DFT results

Formula; Case; Functional; Remark; Lowest of three He normal-mode frequencies (imaginary), host fixed [cm-1]; Frequency of the second-lowest of the three helium vibrational modes with the host held fixed [cm-1]; Helium vibrational wavenumber in the fixed host (highest of three modes) [cm-1]
additional He atom in a-TaN; in one cell, at the highest saddle of the easiest endless path, with nearby atoms N 1.92, Ta 1.93, N 1.94, Ta 2.02, Ta 2.05, N 2.13 Å away; r2SCAN; a learned potential made the glass; 265; 717; 1003